DFT results

Task: estimate the r²SCAN result for Se substituting for F (site 2 of 3) in Ba2F5 (space group Ibam) (1 in 20).
Answer: mean distance from the doped site to its 2 nearest neighbours 1.921 Å and change in volume per atom 16.75 %

Q: What does HSE06 give for MgSc2VO6 (space group P1)?
A: The theoretical widest gap near the Fermi level is 2.995 eV, the theoretical gap between filled and empty levels is 2.995 eV and the largest spin moment on one atom is 0.816 μB.

Q: What does LDA give for the neutral Y self-interstitial in trigonal Mg3Y3PdAuCu (space group P3) (27-atom cell) (remark: doubtful: a label or description may not fit the structure that was computed)?
A: The density of states within about 0.4 eV of the Fermi level is 0.709 states/eV per atom.

Q: What does HSE06 give for rhombohedral Ti4Ru3 (space group R-3)?
A: The theoretical band gap is 0.00 eV.

Task: estimate the PET-OMAD-S (machine-learned potential) result for a (100)-oriented tetragonal CdHg2Te3 surface (space group I-4m2) (4.6 Å film).
Answer: surface energy 0.17 J/m²

Task: estimate the HSE06 result for a (010)-oriented monoclinic ScBi3O6 surface (space group P2_1/c) (6.2 Å film).
Answer: theoretical band gap 3.30 eV

Task: estimate the r²SCAN result for Ga on the Si site (site 2 of 3) in rhombohedral Si7CGe6 (space group R3) (1 in 14).
Answer: substitution energy 0.30 eV

Q: What does HSE06 give for a (100)-oriented tetragonal MoIr2Co surface (space group I4/mmm) (5.7 Å film)?
A: The theoretical band gap is 0.00 eV.